Calculated properties

GeSCl2 [Pnna] by DFT-r2SCAN -> net spin moment 0.00 μ_B/atom
CuAuS [Cmcm] by DFT-r2SCAN -> net spin moment 0.00 μ_B/atom
Hf4CN [I41md] by r2SCAN+rVV10 -> net spin moment 0.00 μ_B/atom
CdMoTeO6 [P-421m] by DFT-r2SCAN -> net spin moment 0.00 μ_B/atom
Y2NiGaSn5 [Amm2] by DFT-r2SCAN -> net spin moment 0.00 μ_B/atom
Fe3CoAl4 [P4/mmm] by DFT-r2SCAN -> net spin moment 0.00 μ_B/atom
Na3BiO4 [P2/c] by DFT-HSE06 -> net spin moment 0.00 μ_B/atom
Sc4In2O9 [P-3c1] by PBE0 -> net spin moment 0.00 μ_B/atom
Ag2HgSnTeS3 [Cm] by r2SCAN+rVV10 -> net spin moment 0.00 μ_B/atom
Sc4Te4Se [I4/m] by r2SCAN+rVV10 -> net spin moment 0.00 μ_B/atom
NiAs-type BaO [P63/mmc] by DFT-r2SCAN -> net spin moment 0.00 μ_B/atom
double perovskite Sr2MgUO6 by DFT-r2SCAN -> net spin moment 0.00 μ_B/atom
TlBr2 [Pnna] by HSE06+D3 -> net spin moment 0.00 μ_B/atom
Ho2O2Se [P-3m1] by DFT-HSE06 (remark: 4f moments left out) -> net spin moment 0.00 μ_B/atom
Y2Rh2Sn [C2/c] by DFT-r2SCAN -> net spin moment 0.00 μ_B/atom
Sr4Ir6O19 [I23] by DFT-r2SCAN -> net spin moment 0.00 μ_B/atom
Pr3Nb2N6 [I4/mmm] by DFT-r2SCAN (remark: 4f moments left out) -> net spin moment 0.00 μ_B/atom
MnSc2S4 [Fd-3m] by DFT-r2SCAN -> net spin moment 0.00 μ_B/atom
NbV3O8 [Amm2] by r2SCAN+U -> net spin moment 0.33 μ_B/atom
HfNbC2 [R-3m] by DFT-r2SCAN -> net spin moment 0.00 μ_B/atom
Cu4HgIn [F-43m] by DFT-r2SCAN -> net spin moment 0.00 μ_B/atom
C15 HfV2 [Fd-3m] by DFT-PBEsol -> net spin moment 0.00 μ_B/atom
CdGaAsS [R3m] by DFT-r2SCAN -> net spin moment 0.00 μ_B/atom
Ca2PCl [R-3m] by DFT-r2SCAN -> net spin moment 0.00 μ_B/atom
Th5AsS4 [Immm] by DFT-r2SCAN -> net spin moment 0.00 μ_B/atom
Hg2GeF6 [R3m] by r2SCAN+rVV10 -> net spin moment 0.00 μ_B/atom
Cu5Si2 [Cmcm] by r2SCAN+rVV10 -> net spin moment 0.00 μ_B/atom
Cu3AsSe2S2 [Pmn21] by DFT-r2SCAN -> net spin moment 0.00 μ_B/atom
CuGe12Si16P3 [P1] by DFT-r2SCAN -> net spin moment 0.00 μ_B/atom
Mg3TeO6 [R-3] by r2SCANh -> net spin moment 0.00 μ_B/atom
Sr2Au9Zn3 [C222] by r2SCAN+rVV10 -> net spin moment 0.00 μ_B/atom
HfFeSi [Pnma] by DFT-r2SCAN -> net spin moment 0.67 μ_B/atom